According to rev-vdW-DF2, the elementary step Mo(NH2)(PF3)2* → Mo(NH)(PF3)2* + H* on β-Mo2N(001) (Mo/N termination) has a d(N–H) at the transition state for the bond being cleaved of 1.33 Å, a magnitude of the imaginary frequency at the transition state in the rigid-slab approximation of 1146 cm⁻¹, a net Bader charge of the adsorbate at the transition state of -1.21 e and a ZPE correction to the forward barrier of -0.24 eV.